Computed values

Formula, Symmetry, Theory, Heat of formation [eV per atom]
Li3AsSe4, Pmn21, r2SCAN, -0.84